DFT results

Calculations on Pd diffusion within the Σ5 symmetric tilt grain boundary with (310) boundary plane and [001] tilt axis in fcc Au with RPBE (remark: the same calculation in r2SCAN missed its lab check) yield a migration barrier of the pair of substitutional Pd and a vacancy on Au sites (along [001]) of 0.64 eV and a migration barrier of the pair of substitutional Pd and a vacancy on Au sites (along [1-30]) of 0.64 eV.